Calculated properties

HSE06+D3(BJ) predicts that a neutral zirconium-on-hafnium antisite defect (next to 4 S) in ordered Hf0.75Zr0.25S1.75Te0.25 (space group #6) (24-atom supercell, elemental reference states) (remark: doubtful: it includes the strain energy of another functional's geometry) has a formation energy E_f of -0.02 eV.
r²SCAN gives Al4 Ba1 Ir1 (space group #51) an average DOS within approximately ±0.4 eV of the Fermi level of 0.326 states/eV per atom.
HSE06 gives a niobium substitutional on scandium (12-fold site) in Sc6 Si1 Sn2 (space group #157) (sublattice concentration 1/18) an average DOS within approximately ±0.4 eV of the Fermi level of 0.790 states/eV per atom.
HSE06 gives the ordered W0.625Mo0.375 (10-10) surface (space group #155) (slab thickness = 6.1 Å) a vacuum work function of 4.47 eV.
HSE06 predicts that the As3 Ta1 W1 (100) surface (space group #12) (slab thickness = 11.0 Å) has a calculated bandgap of 0.00 eV.
r²SCAN predicts that the Ag1 Ca2 In1 (110) surface (space group #51) (slab thickness = 9.1 Å) has an average DOS within approximately ±0.2 eV of the Fermi level of 0.690 states/eV per atom.
r²SCAN gives the (11-20) surface of Ti4AlSnC2 (space group P-6m2) (7.7 Å film) an average nearest-neighbor distance of 2.234 Å, a slab thickness between the outermost nuclei of 6.786 Å and a shortest interatomic distance d_min of 2.001 Å.
HSE06+D3(BJ) predicts that a neutral hafnium-on-vanadium antisite defect in Hf1 S4 V1 (space group #164) (simulation box of 36 atoms) has a spin polarization ratio near the Fermi energy of 69.24 %.